Calculated properties

Ba$_{2}$HfSe$_{4}$ (I4/mmm, tetragonal) was studied in r2SCAN+rVV10 (remark: has imaginary modes), where its largest imaginary phonon frequency equals -25 cm⁻¹, its ω$_{max}$ equals 289 cm⁻¹ and its maximum ω$_{LO}$(Γ) equals 283 cm⁻¹. Sn4(C2O4)(PO4)2 (P21/c) was studied in DFT-HSE06, where its electronic contribution to the dielectric constant equals 3.43, its index of refraction (n) equals 1.85, its birefringence Δn equals 0.137, its electronic zero-frequency reflectivity R(0) equals 0.089 and its electronic polarizability α$_{e}$ equals 33.1 Å³ per formula unit. AgCu$_{2}$PSe$_{4}$ (I-42m, tetragonal) was studied in r2SCAN + SOC (remark: The undoped crystal's own electrons and holes change the coefficient by 10 μV/K or more up to 10¹⁸ per cm³ at 600 K and up to 10¹⁹ at 900 K, and the second set's often at heavier doping and lower temperature too. Those values, of which some even have their sign reversed, hang on the gap, and on giving electrons and holes the same relaxation time. r2SCAN usually makes a gap too narrow. HSE06 gives these bands a gap of 1.22 eV), where its intrinsic Seebeck coefficient at room temperature with DOS scattering equals -841 μV K⁻¹, its intrinsic Seebeck coefficient at 600 K with DOS scattering equals -409 μV K⁻¹ and its intrinsic Seebeck coefficient at 900 K with DOS scattering equals -262 μV K⁻¹. yttrium nitride (YN) (P6$_{3}$/mmc, hexagonal) was studied in HSE06 + SOC, where its intrinsic a-axis conductivity per unit relaxation time (σ$_{a}$/τ) at T = 900 K equals 8.9e-05 ×10¹⁸ per Ω m s and its c-axis electrical conductivity per relaxation time σ/τ of the undoped material at 900 K equals 0.00031 ×10¹⁸ per Ω m s. Within r2SCAN + SOC, valence-band holes in arsenopyrite-type RuAsS (remark: The undoped crystal's own electrons and holes change the coefficient by 10 μV/K or more up to 10¹⁹ per cm³ at 900 K, and the second set's often at heavier doping and lower temperature too. Those values hang on the gap, and on giving electrons and holes the same relaxation time. r2SCAN usually makes a gap too narrow. HSE06 gives these bands a gap of 1.51 eV) is found to have a Seebeck coefficient S at T = 900 K and doping concentration 1e+18 cm⁻³ of 314 μV K⁻¹, a Seebeck coefficient S at T = 900 K and doping concentration 1e+19 cm⁻³ of 592 μV K⁻¹, a Seebeck coefficient S at T = 900 K and doping concentration 1e+20 cm⁻³ of 415 μV K⁻¹ and a Seebeck coefficient S at T = 900 K and doping concentration 1e+21 cm⁻³ of 219 μV K⁻¹. As measured, GaSe (phase not stated) has an electronic permittivity of 6.55, a refractive index of 3 (at 514 nm, coarsely rounded value) and a size of the birefringence of 0.373 (single crystal, negative uniaxial). γ′-gallium selenide was studied in r2SCAN and r2SCAN+rVV10, where its electronic contribution to the dielectric constant equals 6.84, its ε$_{ionic}$ equals 2.21, its index of refraction (n) equals 2.61, its birefringence Δn equals 0.304, its electronic zero-frequency reflectivity R(0) equals 0.200 and its electronic polarizability α$_{e}$ equals 7.76 Å³ per formula unit. Mg$_{6}$HfO$_{8}$ (Fm-3m, cubic) (T/K = 600) was studied in DFT-r2SCAN, where its third-order anharmonic force in classically sampled thermal configurations as a percent of the harmonic force equals 20, its Γ$_{4ph}$ as a percentage of Γ$_{total}$ for heat-carrying phonons equals 10 and its tunnelling contribution as a percentage of thermal conductivity equals 18. Within DFT-r2SCAN, NiPd$_{2}$Zn$_{3}$ (P4/mmm, tetragonal) is found to have a TCR at room temperature of 0.35 % per K, a 77 K resistivity of 1.0 μΩ cm, an electrical resistivity ρ at room temperature of a 8 nm wire oriented along the most favourable of the three axes of 16 μΩ cm, a current-weighted electron mean free path at room temperature of 22 nm, a τ$_{Drude}$ (300 K) of 20 fs and an electronic thermal conductivity from the Wiedemann–Franz law at room temperature of 120 W/m·K. BaLa$_{2}$Se$_{4}$ (Cmcm, orthorhombic) (T/K = 600) was studied in r2SCAN+rVV10, where its lattice contribution to the thermal conductivity along a within one grain of size 100 nm equals 0.76 W/m·K, its lattice contribution to the thermal conductivity along b within one grain of size 100 nm equals 0.61 W/m·K and its κ$_{L}$ ∥ c (within one 100 nm grain) equals 0.55 W/m·K. Within r2SCAN + SOC, In$_{2}$SeS$_{2}$ (P-3m1, trigonal) (remark: The undoped crystal's own electrons and holes change the coefficient by 10 μV/K or more up to 10¹⁸ per cm³ at 600 K and up to 10²⁰ at 900 K, and the second set's often at heavier doping and lower temperature too. Those values, of which some even have their sign reversed, hang on the gap, and on giving electrons and holes the same relaxation time. r2SCAN usually makes a gap too narrow. HSE06 gives these bands a gap of 1.02 eV) is found to have an intrinsic electron or hole concentration at 600 K of 2.8e+17 cm^-3 and an intrinsic electron or hole concentration at 900 K of 4.4e+18 cm^-3. Within DFT-r2SCAN, strontium tellurite (SrTeO$_{3}$) (P2$_{1}$/c, monoclinic) (T/K = 600) is found to have a phonon frequency below which 50% of the heat is carried for a grain size of 100 nm of 42 cm⁻¹ and a phonon frequency below which 90% of the heat is carried for a grain size of 100 nm of 145 cm⁻¹. Within DFT-r2SCAN, NaSr$_{3}$PdO$_{6}$ (R-3c, rhombohedral) is found to have a first moment of the normalized sodium partial phonon density of states of 225 cm⁻¹, a first moment of the normalized strontium partial phonon density of states of 139 cm⁻¹, a first moment of the normalized palladium partial phonon density of states of 255 cm⁻¹ and a first moment of the normalized oxygen partial phonon density of states of 369 cm⁻¹.